Computed values

- Mo(110)/double-layer graphene coincidence interface containing B, one solute atom in 1.12 nm², cells matched 16:22 at the surfaces, in-plane twist 6.2°, graphene strains -0.1% and -2.6%: rev-vdW-DF2 (remark: not checked against measurements; an idealized interface, with no sites tried inside the graphene) segregation energy from an interstitial site in bulk Mo (negative if bound) (most stable site) -2.02 eV